Formula	Case	Theory	Remark	Result
AlMe2Cl adsorbed on AlN(0001), with three F for every four top Al atoms	coverage 1.00 per nm², intact	r2SCAN+rVV10	not checked against measurements; the slab has an unscreened polarization field; counts from the monomer, though the vapour can be largely dimers; at best metastable, as a reacted form is lower in r2SCAN+rVV10; a bond of the surface opens	E_slab+ads − E_slab − E_ads,free -3.38 eV
SiMe3Cl adsorbed on hydroxylated α-Al2O3(0001), with 15.3 bridging OH per nm²	adsorbed as the whole molecule, 0.73 per square nanometre	r2SCAN+rVV10	not checked against measurements	E_slab+ads − E_slab − E_ads,free -0.54 eV
MoCl5 adsorbed on α-cristobalite SiO2(101) with 4.9 single silanols per nm²	coverage 0.61 per nm², intact	HSE06-D3//r2SCAN+rVV10	the same calculation in r2SCAN+rVV10 missed its lab check	E_slab+ads − E_slab − E_ads,free -1.04 eV
H2 adsorbed on Mo(110) already carrying 2.3 C6H6 adsorbates per square nanometre	surface cell area 1.75 nm²	r2SCAN+rVV10//rev-vdW-DF2	the same calculation in rev-vdW-DF2 missed its lab check on clean surfaces	chemisorption or physisorption energy (negative if bound) -0.53 eV
Pt(MeCp)Me3 adsorbed on Si(100)-(2×1), with one Cl on each dimer atom	coverage 0.85 per nm², intact	ωB97M-V//r2SCAN+rVV10	not checked against measurements	E_slab+ads − E_slab − E_ads,free -0.59 eV
bare m-HfO2(-111) with adsorbed AlCl3	adsorbed as the whole molecule, 0.76 per square nanometre	ωB97M-V//r2SCAN+rVV10	not checked against measurements; counts from the monomer, though the vapour can be largely dimers	E_slab+ads − E_slab − E_ads,free -3.70 eV
atomic Cl adsorbed on Ru(0001), with a full layer of H in fcc hollows	coverage 0.99 per nm²	RPBE	not checked against measurements	E_slab+ads − E_slab − E_ads,free -1.87 eV; E(adsorbate/surface) − E(surface) − ½E(Cl2) -0.57 eV
AlMe3 adsorbed on β-Si3N4(10-10) with 4.5 NH2 and 4.5 NH per nm²	adsorbed as the whole molecule, 0.76 per square nanometre	RPA+rSE@PBEsol//r2SCAN+rVV10	not checked against measurements; counts from the monomer, though the vapour can be largely dimers	E_slab+ads − E_slab − E_ads,free -1.53 eV